First-principles data

Formula & Space group & System & Functional & Remark & Result \\
\hline
NiPt & Imm2 & - & DFT (PBEsol) & - & a-axis lattice constant 3.721 Å; unit-cell edge length b 3.769 Å; c-axis lattice parameter 14.68 Å; theoretical density 16.38 g cm⁻³; mean nearest-neighbour distance 2.567 Å \\
SnZr2CGe2 & I-4m2 & -1.5% biaxial strain in the (001) plane & r2SCAN meta-GGA & doubtful & strain energy 2.171 meV/atom \\